AgZnGa (space group #156) by r2SCAN+D3(BJ)-ATM => ΔE_f 0.0 eV atom⁻¹
Au2GaSn2 (space group Cmc21), In substituting for Ga, 1 in 6 by r2SCAN => substitutional energy 0.0 eV
Hf2Ta2AlC3 (space group #194) by r2SCAN => a 3.189 Å, cell length c 24.43 Å
CrAl12, slab model of the (001) surface, ≈8-Å-thick layer by PBEsol => magnetic moment 0.1 Bohr magnetons per atom
In6HgTe4 (space group #2), (110) surface, film 4.0 angstroms in thickness by HSE06 (remark: doubtful: this k-mesh is coarse for a metal) => ionization potential (IP) 4.9 eV
In4N2PAs (space group #156) by PBEsol => density of states within about 0.4 eV of the Fermi energy 0.107 states/eV per atom
TaRh (space group #10), (001) surface, film 4.5 angstroms in thickness by HSE06 => WF 4.6 eV
Hf4SbAs2P (space group #187), (11-20) surface, film 9.4 angstroms in thickness by r2SCAN => surface energy 1.5 J m-2
TaPt3Ni (space group #15), (001) surface, film 8.9 angstroms in thickness by EAM (force field) => surface energy 2.0 J m-2
TiPd2Zn (space group #139), Zr_Ti, 1/8 substitution by PBEsol => substitutional energy -0.1 eV
BaSrCaAg3O6 (space group #8) by SevenNet-l3i5 (machine-learned potential) => mean atomic volume 16 Å^3/atom
CuHf2Bi3 (space group #115), As_Bi (8-fold site), 1/12 substitution by r2SCAN => density of states within about 0.4 eV of the Fermi energy 0.527 states/eV per atom
BaAuSn (space group Imm2) by r2SCAN => mean atomic volume 29 Å^3/atom
AgCu2 (space group #139) by r2SCAN => ΔE_f 0.1 eV atom⁻¹
CuMnSnSe4 (space group #74), V_Mn[0], supercell of 28 atoms by r2SCAN => average outward relaxation of the first-neighbor shell around the defect 0.020 Å, maximum host-atom displacement 0.206 Å
Ti2Mo2C3 (space group #166), V_Mo[0], supercell of 28 atoms by v2-sregTM => density of states within about 0.4 eV of the Fermi energy 0.385 states/eV per atom